Simulation summary

(-111) surface of monoclinic HfO2, bare at first, after ligand exchange of 0.8 O per nm² at a ratio of 2 Br per O, reaction O(surface) + Br2(g) → 2 Br(surface) + 1/2 O2(g), 1.31 nm² cell by rev-vdW-DF2//r²SCAN+rVV10 (remark: not checked against measurements) -> mean energy change of the reaction on going from zero to this coverage -0.57 eV